Formula, Space group, Case, Method, Result
orthorhombic titanium chloride TiCl₂, "Fmm2, no. 42", "two-dimensional (2D) nanosheet, N = 3 layers", HSE06+D3, nearest-neighbor distance averaged over all atoms 2.436 Å; thickness d from the bottommost to the topmost atom 16.08 Å; mean spacing of neighbouring layers 6.465 Å
trigonal BeZn₂SeTe₂, "P3m1, no. 156", "(112̄0) facet, film 6.1 angstroms in thickness", HSE, nearest-neighbor distance averaged over all atoms 2.394 Å; slab thickness d between the centres of the outermost atoms 4.751 Å; minimum distance between any two atoms 2.134 Å
trigonal Pb₃Se₂Te, "P3̄m1, no. 164", "(112̄0) facet, film 8.8 angstroms in thickness", HSE, nearest-neighbor distance averaged over all atoms 2.888 Å; slab thickness d between the centres of the outermost atoms 7.061 Å; minimum distance between any two atoms 2.845 Å
tetragonal Mg-Nb-Ir compound MgNb₂Ir₃, "P4/mmm, no. 123", "(110) facet, film 6.2 angstroms in thickness", r²SCAN, nearest-neighbor distance averaged over all atoms 2.644 Å; slab thickness d between the centres of the outermost atoms 4.593 Å; minimum distance between any two atoms 2.524 Å
hexagonal hafnium gold arsenide Hf₆AuAs₂, "P6̄2m, no. 189", "(101̄0) facet, film 19.3 angstroms in thickness", r²SCAN, nearest-neighbor distance averaged over all atoms 2.771 Å; slab thickness d between the centres of the outermost atoms 17.70 Å; minimum distance between any two atoms 2.687 Å
FeCo5Al6, Cmmm, "(010) surface, 18.0 Å film", r²SCAN, nearest-neighbor distance averaged over all atoms 2.426 Å; slab thickness d between the centres of the outermost atoms 16.09 Å; minimum distance between any two atoms 2.388 Å
UCuSb2, P4/nmm, "(101) surface, 3.9 Å film", GGA-PBEsol, nearest-neighbor distance averaged over all atoms 2.742 Å; slab thickness d between the centres of the outermost atoms 3.383 Å; minimum distance between any two atoms 2.580 Å
tetragonal scandium hafnium phosphide ScHfP₂, "I4₁/amd, no. 141", "(110) facet, film 9.2 angstroms in thickness", r²SCAN, nearest-neighbor distance averaged over all atoms 2.555 Å; slab thickness d between the centres of the outermost atoms 7.641 Å; minimum distance between any two atoms 2.444 Å
tetragonal Zn₃Se₂Te, "I4̄m2, no. 119", "(100) facet, film 6.1 angstroms in thickness", HSE, nearest-neighbor distance averaged over all atoms 2.459 Å; slab thickness d between the centres of the outermost atoms 4.669 Å; minimum distance between any two atoms 2.418 Å
tetragonal Sc-Pd compound Sc₃Pd₂, "P4/mmm, no. 123", "(110) facet, film 6.9 angstroms in thickness", r²SCAN, nearest-neighbor distance averaged over all atoms 2.776 Å; slab thickness d between the centres of the outermost atoms 4.723 Å; minimum distance between any two atoms 2.673 Å
lanthanum palladium antimonide LaPdSb₂, -, "(100)-oriented film, about 9 Å thick, with tin in place of the outermost antimony", GGA-PBEsol, nearest-neighbor distance averaged over all atoms 2.821 Å; thickness d from the bottommost to the topmost atom 7.375 Å; nearest-neighbour distance from a substitution site to the rest of the slab 2.621 Å
monoclinic Au-Cu-In compound Au₃CuIn, "P2₁/c, no. 14", "(001) facet, film 12.5 angstroms in thickness", r²SCAN, nearest-neighbor distance averaged over all atoms 2.667 Å; slab thickness d between the centres of the outermost atoms 11.44 Å; minimum distance between any two atoms 2.580 Å